tantalum niobium indium selenide Ta$_{2}$NbIn$_{2}$Se$_{6}$ (space group #155), (10$\bar{1}$1) surface plane, 15.2 Å thick layer by r²SCAN -> mean distance to the nearest neighbour 2.635 Å, distance between the film's outermost nuclei 14.92 Å, shortest distance between two atoms 2.452 Å
InGa3As2Sb2 (space group C2), Cd substituting for Ga (site 2 of 2), 1 in 12 by MACE-MPA-0 (machine-learned potential) -> substitution energy 0.29 eV